1. gaseous CHF3⁻, doublet, in loosely held pieces, anion of: trifluoromethane: ωB97X-D3(BJ) (remark: the ion is at best metastable) lowest Hirshfeld spin population on one F atom 0.03, highest Hirshfeld spin population on one F atom 0.10
2. gaseous MoMeF4, name: tetrafluoro(methyl)molybdenum: ωB97X-D3(BJ) lowest Hirshfeld spin population on one F atom 0.00, highest Hirshfeld spin population on one F atom 0.08
3. gaseous ReOF3⁺, doublet, cation of: trifluorooxorhenium: ωB97X-D3(BJ) lowest Hirshfeld spin population on one F atom 0.04, highest Hirshfeld spin population on one F atom 0.11
4. gaseous [(NbF5)2]⁻, doublet, anion of: niobium pentafluoride dimer: ωB97X-D3(BJ) lowest Hirshfeld spin population on one F atom 0.00, highest Hirshfeld spin population on one F atom 0.07
5. gaseous [(InF3)2]⁺, doublet, rearranged, cation of: indium trifluoride dimer: ωB97X-D3(BJ) lowest Hirshfeld spin population on one F atom 0.00, highest Hirshfeld spin population on one F atom 0.50
6. gaseous IrMeF3⁻, triplet, anion of: trifluoro(methyl)iridium: ωB97X-D3(BJ) lowest Hirshfeld spin population on one F atom 0.06, highest Hirshfeld spin population on one F atom 0.15
7. gaseous MoHF3⁺, doublet, cation of: trifluorohydridomolybdenum: ωB97X-D3(BJ) lowest Hirshfeld spin population on one F atom 0.03, highest Hirshfeld spin population on one F atom 0.12
8. gaseous W(tBu)F5⁻, doublet, anion of: (tert-butyl)pentafluorotungsten: ωB97X-D3(BJ) lowest Hirshfeld spin population on one F atom 0.00, highest Hirshfeld spin population on one F atom 0.07
9. gaseous [(CuF)2]⁺, doublet, cation of: copper monofluoride dimer: ωB97X-D3(BJ) lowest Hirshfeld spin population on one F atom 0.01, highest Hirshfeld spin population on one F atom 0.14
10. gaseous IrOF3⁻, quartet, anion of: trifluorooxoiridium: ωB97X-D3(BJ) (remark: a ground state's spin is unsure) lowest Hirshfeld spin population on one F atom 0.09, highest Hirshfeld spin population on one F atom 0.12
11. gaseous Nb(SiH3)F4⁻, doublet, anion of: tetrafluoro(silyl)niobium: ωB97X-D3(BJ) lowest Hirshfeld spin population on one F atom 0.00, highest Hirshfeld spin population on one F atom 0.07
12. gaseous IrHF3⁻, triplet, anion of: trifluorohydridoiridium: ωB97X-D3(BJ) lowest Hirshfeld spin population on one F atom 0.05, highest Hirshfeld spin population on one F atom 0.16